Q: What does DFT (r2SCAN) give for A15 V3Au (Pm-3n)?
A: The lowest optical phonon at the zone centre (negative if imaginary) is 86.20 cm⁻¹.